Calculated properties

Crystal; Symmetry; Case; Theory; Remark; Result
cubic nickel disilicide (NiSi2); Fm-3m; CaF2-type, under uniaxial tensile stress along [100]; RPBE; -; "true stress σ at a tensile strain of 1% 0.63 GPa; true stress σ at a tensile strain of 2.5% 1.68 GPa; true stress σ at a tensile strain of 5% 3.71 GPa; true stress σ at a tensile strain of 7.5% 5.53 GPa; true stress σ at a tensile strain of 10% 7.34 GPa; true stress σ at a tensile strain of 12.5% 9.22 GPa"
cubic ruthenium monosilicide (RuSi); Pm-3m; under uniaxial tension along [221], all other stress components relaxed; RPBE; -; "true stress σ at a tensile strain of 1% 1.90 GPa; true stress σ at a tensile strain of 2.5% 4.75 GPa; true stress σ at a tensile strain of 5% 9.06 GPa"
hexagonal boron nitride (BN); P63/mmc; hexagonal layered structure stretched along [2-1-10], all other stress components relaxed; optB88-vdW; -; "true stress σ at a tensile strain of 15% 84.3 GPa; true stress σ at a tensile strain of 17.5% 91.5 GPa; true stress σ at a tensile strain of 20% 97.0 GPa; true stress σ at a tensile strain of 22.5% 101.1 GPa"
cubic gallium antimonide (GaSb); F-43m; under uniaxial tension along [100], all other stress components relaxed; r2SCAN; -; "true stress σ at a tensile strain of 15% 9.73 GPa; true stress σ at a tensile strain of 17.5% 11.0 GPa; true stress σ at a tensile strain of 20% 12.0 GPa; true stress σ at a tensile strain of 22.5% 12.7 GPa; true stress σ at a tensile strain of 25% 13.2 GPa; true stress σ at a tensile strain of 27.5% 13.6 GPa"
Pt2Si; I4/mmm; in tension along [001], other stresses relaxed; r2SCAN; -; "true stress σ at a tensile strain of 1% 1.70 GPa; true stress σ at a tensile strain of 2.5% 4.33 GPa; true stress σ at a tensile strain of 5% 8.45 GPa; true stress σ at a tensile strain of 7.5% 12.0 GPa; true stress σ at a tensile strain of 10% 15.4 GPa; true stress σ at a tensile strain of 12.5% 18.7 GPa"
Mo; Im-3m; ordered alloy with Be on 1 of 16 Mo sites, neutral Mo15Be cell of symmetry Pm-3m, in tension along [100], other stresses relaxed; RPBE; -; "true stress σ at a tensile strain of 1% 3.11 GPa; true stress σ at a tensile strain of 2.5% 7.42 GPa; true stress σ at a tensile strain of 5% 13.6 GPa; true stress σ at a tensile strain of 7.5% 18.5 GPa; true stress σ at a tensile strain of 10% 22.0 GPa; true stress σ at a tensile strain of 11.2% 22.9 GPa"
TaC; Fm-3m; in tension along [110], other stresses relaxed; RPBE; -; "true stress σ at a tensile strain of 1% 4.77 GPa; true stress σ at a tensile strain of 2.5% 11.5 GPa; true stress σ at a tensile strain of 5% 21.1 GPa; true stress σ at a tensile strain of 7.5% 29.4 GPa"
cubic cobalt (Co); Fm-3m; under uniaxial tension along [110], all other stress components relaxed; r2SCAN; -; "true stress σ at a tensile strain of 1% 2.77 GPa; true stress σ at a tensile strain of 2.5% 6.07 GPa; true stress σ at a tensile strain of 5% 9.90 GPa"
cubic boron phosphide (BP); F-43m; under uniaxial tension along [100], all other stress components relaxed; r2SCAN; past the first instability in r2SCAN; "true stress σ at a tensile strain of 30% 70.8 GPa; true stress σ at a tensile strain of 32.5% 72.0 GPa; true stress σ at a tensile strain of 35% 72.5 GPa; true stress σ at a tensile strain of 37.5% 72.0 GPa; true stress σ at a tensile strain of 40% 70.8 GPa"
tetragonal ruthenium dioxide (RuO2); P42/mnm; rutile-type structure, uniaxial tension along [100], other stresses relaxed; RPBE; -; "true stress σ at a tensile strain of 1% 1.14 GPa; true stress σ at a tensile strain of 2.5% 3.04 GPa; true stress σ at a tensile strain of 5% 6.55 GPa; true stress σ at a tensile strain of 7.5% 10.6 GPa; true stress σ at a tensile strain of 10% 15.1 GPa; true stress σ at a tensile strain of 12.5% 19.8 GPa"
orthorhombic hafnium oxide (HfO2); Pca21; polar orthorhombic structure with a > c > b, pulled along [001], all other stress components relaxed to zero; PBEsol; -; "true stress σ at a tensile strain of 10% 25.2 GPa; true stress σ at a tensile strain of 12.5% 12.0 GPa"
SiC; P63mc; 6H polytype, in tension along [2-1-10], other stresses relaxed; PBEsol; -; "true stress σ at a tensile strain of 15% 45.7 GPa; true stress σ at a tensile strain of 17.5% 49.3 GPa; true stress σ at a tensile strain of 20% 51.8 GPa; true stress σ at a tensile strain of 22.5% 53.4 GPa; true stress σ at a tensile strain of 25% 54.3 GPa; true stress σ at a tensile strain of 27.5% 54.9 GPa"
cubic sodium chloride (NaCl); Fm-3m; under uniaxial tension along [111], all other stress components relaxed; PBEsol; past the first instability in r2SCAN; "true stress σ at a tensile strain of 22.5% 7.67 GPa; true stress σ at a tensile strain of 25% 8.43 GPa; true stress σ at a tensile strain of 27.5% 9.13 GPa; true stress σ at a tensile strain of 30% 9.75 GPa; true stress σ at a tensile strain of 32.5% 10.3 GPa; true stress σ at a tensile strain of 35% 10.8 GPa"
trigonal Al3Ni2; P-3m1; D5₁₃ structure, uniaxial tension along [2-1-10], all other stress components relaxed; PBEsol; past the first instability in r2SCAN; "true stress σ at a tensile strain of 17.5% 24.7 GPa; true stress σ at a tensile strain of 20% 25.5 GPa; true stress σ at a tensile strain of 22.5% 25.8 GPa; true stress σ at a tensile strain of 25% 25.6 GPa; true stress σ at a tensile strain of 27.5% 25.0 GPa"
W; Im-3m; ordered alloy with Pt on 1 of 16 W sites, neutral W15Pt cell of symmetry Pm-3m, in tension along [100], other stresses relaxed; RPBE; -; "true stress σ at a tensile strain of 15% 19.1 GPa; true stress σ at a tensile strain of 17.5% 16.9 GPa"